At the DFT (LDA) level, ordered Ga₀.₅Al₁.₅NP [P3m1, #156] shows a shear modulus (Hill average) of 57.42 GPa, a Young's modulus (Hill average) of 148.2 GPa, an elastic constant C11 of 190.3 GPa, an elastic constant C12 of 72.36 GPa, an elastic constant C13 of 73.56 GPa and an elastic constant C33 of 248.4 GPa.

According to MACE-MPA-0 (machine-learned potential), SnPbSi [P-3m1, #164] has a lowest optical phonon at the zone centre (negative if imaginary) of 23.07 cm⁻¹.

According to SevenNet-l3i5 (machine-learned potential), MnSnO₃ [R-3, #148] (fixed MgSnO₃ cell) (remark: without LO-TO splitting) has a highest zone-center phonon frequency of 631 cm-1.

At the mTASK level, Mg₂CdBN₃ [P6₃/mmc, #194] shows a mean electron effective mass of 0.17 m_e.

According to rVV10, ordered NbS₁.₂₅Se₀.₇₅ [P3m1, #156] has a formation energy of -1.02 eV/atom.

At the DFT-r2SCAN level, Nb2O5 [Fdd2] (remark: doubtful: it relaxed to a cell whose proportions differ from the given one's by over 8%; without LO-TO splitting) shows a highest zone-center phonon frequency of 1000 cm-1. When Nb2O5 (H, P2/m) is measured, the highest zone-centre phonon is 995 cm⁻¹ (298 K).

At the DFT-r2SCAN level, FrRb₂Ag₃As₂ [R-3m, #166] (fixed FrRb₂Ag₃P₂ cell) shows a mean distance to the nearest neighbour of 2.937 Å and a mean distance from the As site to its 3 nearest neighbours of 2.536 Å.

At the r2SCAN+D3(BJ)-ATM level, RbLiPdF₆ [P312, #149] (remark: without LO-TO splitting) shows a highest zone-center phonon frequency of 611 cm-1.

According to DFT-HSE06, ordered K₀.₅Na₀.₅ICl₂ [P-1, #2] (remark: doubtful: it includes the strain energy of another functional's geometry) has an energy of mixing from KICl2 and NaICl2 in the C2/c structure of 2.879 meV/atom.

At the DFT-PBEsol level, Ti₃Mo₂ [R-3m, #166] shows a formation energy of -0.12 eV/atom.

At the DFT-r2SCAN level, ordered KSn₀.₅Ge₀.₅Br₃ [R3, #146] (remark: doubtful: this method may have relaxed the cell to another structure than the given one) shows a mean electron effective mass of 0.54 m_e.

According to PET-MAD-S 1.6 (machine-learned potential), Al₃NP₂ [P-4m2, #115] (+1.5% uniaxial strain parallel to [001]) has a volume of 16.6 Å³/atom.

According to HSEsol, CuZnHgBS₄ [I-4, #82] has an elastic Debye temperature of 348.7 K.

According to DFT (LDA), CdHfO₃ [R-3, #148] has a lowest optical phonon at the zone centre (negative if imaginary) of 114.0 cm⁻¹.

According to DFT-PBEsol, InSnSb [P6₃mc, #186] (under uniaxial strain of +2.4% in the [0001] direction, other dimensions fixed) has a lowest optical phonon at the zone centre (negative if imaginary) of 45.07 cm⁻¹.

According to vdW-DF3-opt1, Rb₂TaSBr₅ [I4mm, #107] has a calculated band gap of 1.62 eV.

At the DFT-r2SCAN level, Zn₅Cu₄ [I4/mmm, #139] shows a lowest optical phonon at the zone centre (negative if imaginary) of 90.65 cm⁻¹.

At the PET-MAD-S 1.6 (machine-learned potential) level, Ba₂Cd₃AuGe₄ [C222, #21] shows a volume of 24.2 Å³/atom.

According to DFT-HSE06, BaLaAg₂Zn₂ [P-3m1, #164] has a bulk modulus of 38 GPa.

According to N12, CuZr₂As₃ [P-4m2, #115] has a calculated band gap of 0.00 eV.

According to DFT-PBEsol, Sn2SiGe5 [Cm] has a lowest optical phonon at the zone centre (negative if imaginary) of 43.11 cm⁻¹.

At the BEEF-vdW level, Y₃IrNi₂ [P4/mmm, #123] (remark: doubtful) shows a density of states within about 0.2 eV of the Fermi level of 0.617 states/eV per atom.

At the DFT-r2SCAN level, Y3IrNi2Al3 [P-62m] (on the lattice of Y3IrPd2Al3) shows a phonon-limited resistivity at 300 K of 61.7 μΩ cm.

At the DFT (LDA) level, ordered Ba₀.₂Sr₀.₈O [C2/m, #12] shows a volume of 17.0 Å³/atom.

According to optB88-vdW, ZnAl₄As₄Se [R3m, #160] has a hole mass (harmonic mean over directions) of 0.290 m_e.

At the r2SCAN+rVV10 level, Mg₃NiO₄ [Pm-3m, #221] (under uniaxial strain of +3% in the [110] direction, other dimensions fixed) shows a net magnetic moment of 0.00 μB/atom.

At the PBEsol+SOC level, AuPbBi [F-43m, #216] (fixed AuSnBi cell) shows a calculated band gap of 0.00 eV.

According to rVV10, Sb2SnSe5 [P1] has a lattice constant a of 6.419 Å, a lattice constant b of 6.901 Å, a lattice constant c of 7.107 Å, a density of 4.724 g/cm³ and a mean distance to the nearest neighbour of 2.622 Å.

At the DFT-PBEsol level, LiCaN [P42/mmc] (remark: without LO-TO splitting) shows a highest zone-center phonon frequency of 753 cm-1.

According to DFT-r2SCAN, LaSc₂Ga₂ [I4/mmm, #139] has a volume of 24.2 Å³/atom.

At the PET-OMat-S (machine-learned potential) level, ordered BaGa₂Te₂.₅Se₁.₅ [Pm, #6] shows a shear modulus (Hill average) of 11.74 GPa, a Young's modulus (Hill average) of 29.56 GPa, a highest zone-centre vibration of the computed cell of 247.7 cm⁻¹, an energy of mixing from BaGa2Te4 and BaGa2Se4 in the Cccm structure of 9.288 meV/atom, a Poisson's ratio (Hill average) of 0.259 and a longitudinal speed of sound in a polycrystal of 2.709 km/s.

At the optPBE-vdW level, RaSrSTe [R3m, #160] shows a mean electron effective mass of 0.43 m_e.